DFT results

Al5 Cu1 Rh4 in P4/mmm
functional: BLYP
formation energy: -0.90 eV per atom

Cu1 Mg2 in P4/mmm
functional: DFT-PBEsol
calculated bandgap energy: 0.00 eV
lab value: Cu1 Mg2 (Fddd): band gap 0 eV (metallic, no gap)